DFT results

Within PBE, lithium metaaluminate in R-3m (remark: doubtful: the cell is unstable against strain in DFT) is found to have a C11 of 275.6 GPa, a C12 of 75.50 GPa, a C13 of 28.97 GPa, a C33 of 411.1 GPa and a C44 of -38.17 GPa.

Within PBEsol, Au3Cl2Br in I4/mmm (remark: doubtful: the cell is unstable against strain in DFT) is found to have a C11 of 44.76 GPa, a C12 of 43.38 GPa, a C13 of 69.66 GPa, a C33 of 129.6 GPa and a C44 of -3.99 GPa.

Within PET-OMat-S (machine-learned potential), NiPtAs in P4/nmm is found to have a C11 of 175.8 GPa, a C12 of 135.0 GPa, a C13 of 153.2 GPa, a C33 of 236.0 GPa and a C44 of -213.1 GPa.

Zn4ThC4 in I4/m (lattice parameters set to ThAl4C4 values) was studied in PET-OMat-S (machine-learned potential), where its C11 equals 178.2 GPa, its C12 equals 122.9 GPa, its C13 equals 114.6 GPa, its C33 equals 255.2 GPa and its C44 equals 26.93 GPa.